Q: What does PET-MAD-S 1.6 (machine-learned potential) give for BiRh2Zr2Sb(11-20) in #160 (slab thickness = 9.0 Å)?
A: The surface formation energy is 1.59 J/m^2.

Task: estimate the vdW-DF2 result for hexagonal cadmium sulphide(10-10) (slab thickness = 18.1 Å) (remark: doubtful: it includes the strain energy of another functional's geometry).
Answer: surface formation energy 0.45 J/m^2

Task: estimate the DFT (PBEsol) result for the (100) surface of FeCoTe2 in Imm2 (7.9 Å film).
Answer: surface formation energy 0.79 J/m^2

Task: estimate the DFT (r2SCAN) result for PdPtGeSi(010) in #11 (slab thickness = 3.6 Å) (remark: doubtful: it includes the strain energy of another functional's geometry).
Answer: surface formation energy 1.04 J/m^2

Q: What does PET-MAD-S 1.6 (machine-learned potential) give for ZrInCN(110) in #123 (slab thickness = 9.3 Å)?
A: The surface formation energy is 0.93 J/m^2.

Q: What does DFT (PBEsol) give for Ti2CN(10-10) in #166 (slab thickness = 3.5 Å)?
A: The surface formation energy is 3.00 J/m^2.

Q: What does SevenNet-0 (machine-learned potential) give for Zn2MgTe3(11-20) in #156 (slab thickness = 4.4 Å)?
A: The surface formation energy is 0.17 J/m^2.

Task: estimate the DFT (PBE) result for AlIn2Sb3(100) in #119 (slab thickness = 9.2 Å).
Answer: surface formation energy 0.40 J/m^2

Q: What does DFT (PBEsol) give for MnNaSb(100) in #129 (slab thickness = 6.5 Å) (remark: not the ground state)?
A: The surface formation energy is 0.54 J/m^2.

Task: estimate the DFT (PBE) result for AlY2ScO6(11-20) in #187 (slab thickness = 5.3 Å).
Answer: surface formation energy 1.12 J/m^2

Q: What does DFT (PBE) give for rock salt yttrium nitride(001) (slab thickness = 7.4 Å)?
A: The surface formation energy is 1.01 J/m^2.

Task: estimate the MACE-MPA-0 (machine-learned potential) result for C14 Cr2Hf(10-10) (slab thickness = 13.0 Å).
Answer: surface formation energy 2.23 J/m^2

Task: estimate the PET-MAD-S 1.6 (machine-learned potential) result for TiHf3C4(110) in #123 (slab thickness = 11.4 Å).
Answer: surface formation energy 1.80 J/m^2

Task: estimate the DFT (PBEsol) result for Al2B2N3P(010) in #8 (slab thickness = 6.7 Å).
Answer: surface formation energy 1.05 J/m^2

Task: estimate the DFT (PBEsol) result for a (110)-oriented surface of tetrataenite (FeNi) (slab thickness = 10.7 Å) (remark: doubtful: it includes the strain energy of another functional's geometry).
Answer: surface formation energy 2.75 J/m^2

Task: estimate the PBEsol+U result for the (100) surface of TiSiO4 in Cmmm (6.2 Å film) (remark: doubtful: it includes the strain energy of another functional's geometry).
Answer: surface formation energy 0.82 J/m^2